Calculations on ScZr2Rh (P4mm) with r2SCAN meta-GGA yield a DOS at EF of 0.76 per eV per atom. Calculations on Mn₄Fe₂P₃ (Amm2) with r2SCAN meta-GGA yield a DOS at EF of 0.43 per eV per atom.